| Formula | Symmetry | Case | Method | Remark | Result |
|---|---|---|---|---|---|
| theta-alumina | - | Hf_Al–Si_Al pair, charge -1, spin 1/2, on the Al site with 4 O at a mean 1.77 Å and the Al site with 6 O at a mean 1.93 Å, about Cs symmetry, nucleus: Al with 4 O at 1.76 to 1.81 Å, 2.98 Å from the atom with the most spin, mean of 2 alike | PBEsol on HSE06 geometries | the isotropic part lacks core polarization | isotropic ²⁷Al hyperfine coupling a 80.2 MHz; axial ²⁷Al hyperfine coupling b (A∥ = a + 2b) 10.8 MHz |
| SiO2 on Si0.75Ge0.25(110) strained to Si | - | Si atom (bonded to 1 F at 1.61 Å, 2 Si at 2.34 to 2.35 Å and 1 Ge at 2.35 Å; bonded to the added F; 0.9 Å into the Si0.75Ge0.25 from the interface) at a Si dangling bond (backed by two Si and one Ge) with added F (charge 0; 0.3 Å into the Si0.75Ge0.25 from the interface) in a stack | PBEsol ΔSCF on HSE06 geometries | atoms' shifts narrowly missed their lab check; one small model of the interface; the frozen core made Si's shifts 12% too large in test molecules | core-level Si 2p binding-energy shift (relative to the same atom without the defect) 0.93 eV; initial-state part of the Si 2p shift (relative to the same atom without the defect) 0.83 eV; final-state (screening) part of the Si 2p shift (relative to the same atom without the defect) 0.10 eV |
| the reaction WBr5(g) + 5/3 NH3(g) → W(s) + 5/6 N2(g) + 5 HBr(g) | - | - | rev-vdW-DF2 | this method missed its lab check, putting depositions too far uphill | electronic reaction energy 2.32 eV; reaction free energy with each gas at 1 bar (200 °C) -0.22 eV; reaction free energy with each gas at 1 bar (300 °C) -0.62 eV; reaction free energy with each gas at 1 bar (400 °C) -1.03 eV |
| a-SiO2 with an areal fluorine density of 4.1×10¹⁴ cm⁻² | - | ligand transfer F* + AlH(CH3)2 → H* + AlF(CH3)2, which hands H to a top Si atom (originally bonded to 3 O and 1 F), 1.45 nm² cell | r2SCAN+rVV10 | not checked against measurements; one patch of a glass that a learned potential made; the surface is metastable, as it has a lower form | adsorption energy before reaction (negative if bound) -0.70 eV; reaction energy (from the separated reactants to the separated products) -0.50 eV; reaction energy (from the separated reactants to the adsorbed products, before desorption) -0.77 eV; desorption energy of the gaseous product 0.28 eV |
| HZO | Pc, #7 | Sc_Hf–V_O pair, polar orthorhombic phase, Hf and Zr in alternate (001) planes, charge 0, spin 1/2, on the O site with 2 Hf and 1 Zr at a mean 2.11 Å, about C1 symmetry, nucleus: Hf with 6 O at 2.02 to 2.22 Å, 3.61 Å from the atom with the most spin | r2SCAN on HSE06 geometries | the isotropic part lacks core polarization | isotropic ¹⁷⁷Hf hyperfine coupling a 60.2 MHz; axial ¹⁷⁷Hf hyperfine coupling b (A∥ = a + 2b) 7.81 MHz |
| interstitially incorporated O close to where an amorphous Al2O3 film meets bixbyite-phase In2O3(001) | - | 0.0 Å into the amorphous Al2O3 from interface 2, bonded to 1 Al + 1 In + 1 O at charge +2, bonded to 4 In at charge -2, Fermi level at the VBM of bixbyite In2O3, against O2 molecules | HISS | one site in one model; not converged with the cell's size; not checked against measurements | formation energy (charge +2) -2.53 eV |
| titanium nitride | Fm-3m, #225 | cleavage through a sheet of Al on Ti sites in the (100) plane, 2.79 Al per nm² or 1 per 4 primitive cells of the plane, neutral cell, cut between atomic planes 2.12 Å apart, with Ti and N outermost on both sides | r2SCAN | not checked against measurements | change in the relaxed work of separation per Al atom (its segregation energy from the crystal to the new surface, negative if it embrittles) 0.19 eV; relative change in the relaxed work of separation (from the pure crystal's) 2.8 %; relaxed work of separation (both faces together) 3.04 J/m² |
| aluminum | Fm-3m, #225 | cleavage through a sheet of interstitial B in the (111) plane, 3.63 B per nm² or 1 per 4 primitive cells of the plane, neutral cell, cut between atomic planes 2.30 Å apart, with B on the relaxed surface after cleaving | r2SCAN | - | work function (of the face with B) 4.2 eV |
| hafnium silicate | I4_1/amd, #141 | P_Si–Ti_Hf pair, charge 0, spin 1/2, about C2v symmetry, nucleus: O with 1 Si at 1.62 Å, 1 Hf at 2.10 Å and 1 Ti at 2.14 Å, 2.14 Å from the atom with the most spin, mean of 2 alike | PBEsol on HSE06 geometries | the sign means little, as η is near 1 | quadrupole coupling eQVzz/h of ¹⁷O -2.47 MHz |
| copper | Fm-3m, #225 | triangular 15-atom Cu island on the (111) surface, unreconstructed, one layer high on the crystal's own sites, 6×6 cell, bounded by A steps (square microfacets) | PBEsol | - | work function 4.5 eV |
| the reaction CHCOH* → CCOH* + H* on Ir(100) | - | - | r2SCAN+rVV10//rev-vdW-DF2 | not checked against measurements | reaction energy (each species adsorbed separately) 0.32 eV |
| pristine Ru(0001) slab | - | band of the torsion of CH3 bonded to three Ru (one mode per cell) at the reacting site after the step NMe2* → NMe* + CH3* (earlier: NMe2 is adsorbed alone), 1.0 nm² cell | PBEsol | not checked against measurements; the product may have lower forms | infrared intensity (per cell, field normal to the surface) 0.0 km/mol |
| hydroxylated (111) surface of bixbyite-type Y2O3 with a bridging OH coverage of 3.1 nm⁻² | - | C atom (in C6H18N3Ti; bonded to 3 H and N; one of 6 alike) of the adsorbed product of the step O-H* + Ti(NMe2)4 → O-Ti(NMe2)3* + HNMe2, coverage 0.52 per nm² | PBEsol ΔSCF on r2SCAN+rVV10 geometries | its lab check passed, but had no case like this; the product may have lower forms | core-level C 1s binding energy (from the vacuum level of the adsorbate-free surface, calibrated to one measured line) 289.74 eV |
| non-crystalline In–Ga–Zn oxide with [In]:[Ga]:[Zn] = 1:4:1 | - | O atom (bonded to 3 Ga; 3.12 Å from the defect) at an O vacancy holding two H (charge 0; as two H on metals; the missing O was bonded to 1 In, 1 Ga and 1 Zn; nearest metals Zn at 2.1 Å, Ga at 2.2 Å, In at 2.6 Å, Ga at 2.8 Å and Zn at 3.1 Å) | HSE06 on r2SCAN geometries | such values missed their lab check; a learned potential made the glass; the sign means little, as η is near 1 | quadrupole coupling C_Q of ¹⁷O -3.12 MHz |
| zinc-blende InAs | F-43m | Cr on In's site, charge +1, 2 unpaired electrons | r2SCAN | - | displacement of Cr from the lattice site 0.00 Å |
| gaseous SiCl3(NH2) | - | name: aminotrichlorosilane | binary-encounter-Bethe (BEB) theory on G0W0 levels//ωB97X-D3(BJ) | this method missed its lab check | peak total electron-impact ionization cross section 15.3 Å² |
| hexagonal lanthanum oxide | P-3m1, #164 | Ga_La | r2SCAN with HSE06 band edges | - | zero phonon line (hole capture at charge -2) 3.58 eV; relaxation energy (hole capture at charge -2) 1.62 eV; mean phonon energy (hole capture at charge -2) 38 meV; lower bound on the Huang Rhys factor (hole capture at charge -2) 42.5; classical barrier to nonradiative capture (hole capture at charge -2) 0.59 eV; emission width at 300 K (hole capture at charge -2) 0.74 eV |
| bcc niobium | - | V_Nb-mediated Mg_Nb diffusion, path: the lowest for long-range travel | PBEsol | a rival form or path lies close; this method missed its lab check | lowest principal value of the saddle's elastic dipole less the ground state's orientation average (positive if it expands the crystal) -4.4 eV; middle principal value of the saddle's elastic dipole less the ground state's orientation average (positive if it expands the crystal) 1.6 eV; highest principal value of the saddle's elastic dipole less the ground state's orientation average (positive if it expands the crystal) 1.8 eV |
| bare Ge(100), with buckled dimers (p(2×2)) | - | band of the symmetric C-H stretch of CH3 bonded to Si (3 modes per cell) at the reacting site after the step SiMe3(NMe2) → SiMe3* + NMe2*, 1.3 nm² cell | PBEsol | not checked against measurements; the product may have lower forms | infrared intensity (per cell, field normal to the surface) 3.5 km/mol |
| HF attack on Ga(OH)2(H2O)–OZn(OH)(H2O)2 with rupture of the Ga–O bond in aqueous solution (molecular model of indium, gallium, zinc or tin oxides such as IGZO or ITO) | - | 3 further explicit waters, etchant at 1 mol/L, a path on which the metal first binds the new group | ωB97M-V/SMD//B3LYP-D4 | this method missed its lab check; includes the metal's uptake of water; the metal may hold too few waters; forms with a further bridge, which can be much lower, were left out | electronic energy of the reactant complex relative to the separated reactants -107.9 kJ/mol; electronic energy of the first transition state relative to the separated reactants (Ga-F forms) -82.9 kJ/mol |
| first transition state in the aqueous cleavage of the Si-O bond of Si(NH2)3-OSiH3 (a cluster model of silicon oxynitride) by F⁻ with NH4⁺ | - | 3 further explicit waters, etchant at 1 mol/L, its parts already together, associative path; at this point: Si-O forms and H transfer | ωB97M-V/SMD//B3LYP-D4 | - | Si-O Wiberg bond order (bond to the leaving group) 0.73; intrinsic atomic orbital charge on the central Si 1.80 e; intrinsic atomic orbital charge on the leaving O -1.01 e; Si-O Wiberg bond order (forming bond) 0.11 |
| c-boron nitride | - | O_N–S_N pair, charge +1, spin 1/2, about Cs symmetry, nucleus: B with 3 N at 1.53 to 1.54 Å and 1 S at 1.79 Å, 2.95 Å from the atom with the most spin, mean of 2 alike | HSE06 | this charge is never the stable one; in a test radical the isotropic part was over 25% off the all-electron value | isotropic ¹¹B hyperfine coupling a 6.52 MHz; axial ¹¹B hyperfine coupling b (A∥ = a + 2b) 1.67 MHz |
| an extra Mn atom in amorphous HfO2 | - | mean over cells' lowest sites | r2SCAN+rVV10 on r2SCAN geometries | not checked against measurements; a learned potential made the glass | transition level above valence band (+4/+3) 0.61 eV; transition level above valence band (+3/+2) 1.54 eV |
| β-Si3N4(0001) terminated with 6.0 NH2 and 6.0 NH groups per nm² | - | reaction N-H* + HfBr4 → N-HfBr3* + HBr (first ligand exchange), 1.50 nm² cell | HSE06-D3(BJ)//r2SCAN+rVV10 | not checked against measurements | adsorption energy before reaction (negative if bound) -1.49 eV |
| formation of RuH(C6H6)(PH2) from Ru(C6H6) and PH3 by gas-phase oxidative addition | - | - | ωB97M-V//ωB97X-D3(BJ) (ωB97X-V for some structures) | this method missed its lab check on activation energies | activation enthalpy at 298 K (from separated reactants, singlet path) -103.5 kJ/mol |
| dimerized Si(100) (2×1) with a single Br chemisorbed on every dimer atom | - | one impact of a neutral 25 eV Ar atom, incident along the normal, aimed at a point 0.1 Å from the middle of the widest gap between the top atoms, on a line that passes 1.90 Å from Si 1.2 Å below the top and 0.15 Å from Si 2.5 Å below the top, slab at 0 K | PBEsol on r2SCAN geometries | not checked against measurements; the slab is thin for this impact; not converged with the k-mesh; one trajectory, not a mean | lasting energy change (of the relaxed slab holding the Ar and whatever left it, at rest, over the untouched slab and the free projectile) 9.89 eV |
| zinc-blende InP | F-43m | P on In's site next to a vacancy of In, charge -1, Cs symmetry | r2SCAN | further local modes may be missing | bond length P-P (the shortest at the defect, 64-site cell, one k-point) 2.189 Å; net spin moment 0 μB |
| hydroxylated tetragonal SrTiO3(001) (SrO termination, reconstructed) with Sr-Sr bridging OH and lattice OH, after replacing 6.6 OH per nm² with Br | - | reaction OH(surface) + 1/2 Br2(g) → Br(surface) + 1/2 O2(g) + 1/2 H2(g), 1.21 nm² cell | RPBE//r2SCAN+rVV10 | not checked against measurements; a rebuilt layer, which a real surface needn't reach | mean reaction energy (from zero up to this coverage) 1.16 eV |
| Zn atom inserted into amorphous ZrSiO4 | - | charge 0, mean over cells' lowest sites | PBEsol on r2SCAN geometries | not checked against measurements; a learned potential made the glass | solution energy (against bulk Zn) 1.40 eV; solution energy (against a free Zn atom) -0.18 eV |
| elementary step SiH2I2* → SiHI2* + H* on CoSi(100) (Co/Si termination, PF3 precoverage 4.3 nm⁻²) | - | 1.17 nm² cell | harmonic transition-state theory on rev-vdW-DF2 | this method missed its lab check on clean surfaces' barriers | log10 of the forward rate constant in s⁻¹ (200 °C) 9.4; log10 of the forward rate constant in s⁻¹ (300 °C) 10.0; log10 of the forward rate constant in s⁻¹ (400 °C) 10.4; log10 of the backward rate constant in s⁻¹ (300 °C, per site at unit coverages) 9.6; log10 of the reaction probability per collision from the gas (300 °C, if the layer doesn't block it) -0.1 |
| cubic boron arsenide | F-43m, #216 | C_As–Si_B pair, charge 0, C3v symmetry, local vibrational mode: the 2nd highest of 9, 2-fold degenerate | r2SCAN | may lie within the host's longitudinal optical band | share of the mode's kinetic energy (on the defect's C) 0.45; share of the mode's kinetic energy (on a B 1.72 Å from the defect's C, the highest in share of 3 such) 0.12; share of the mode's kinetic energy (on a B 1.72 Å from the defect's C, the 2nd highest in share of 3 such) 0.12; share of the mode's kinetic energy (on a B 1.72 Å from the defect's C, the 3rd highest in share of 3 such) 0.12 |
| titanium | P6_3/mmc, #194 | Mo on Ti's site at the prismatic ⟨a⟩ edge dislocation, Burgers vector 1/3⟨11-20⟩, line along [0001], glide plane (1-100), one defect per 9.2 Å of line | PBEsol | - | distance from Mo to its nearest atom (in the bulk) 2.70 Å; Löwdin charge of Mo (in the bulk) -0.21 e |